LDA run on hcp Nb (remark: doubtful: it includes the strain energy of another functional's geometry) finished: energy relative to bcc = 320.9 meV atom⁻¹